We ran r²SCAN with hybrid band edges on amorphous Si1O0.8N0.8 on GaN (remark: a learned potential made the glass) and found that its valence band step from the insulator to the semiconductor is 0.0600 eV.
When BaMg2As2(10-11) on top of Cu2CdSiTe4(001) is calculated with r²SCAN+rVV10, the work of separation is 0.696 J m-2, the smallest cross-interface atomic separation is 2.37 Å and the interface dipole is -0.868 eV.